DFT results

Within r2SCAN with HSE06 band edges, Y on Cd2SeTe(001) (remark: this method failed a lab check: a barrier's change between two contacts on one III–V crystal; this method failed a lab check: a barrier's change between two nitrides or other such compounds on Si or Ge) is found to have an electron barrier of -0.330 eV and a hole barrier of 1.43 eV.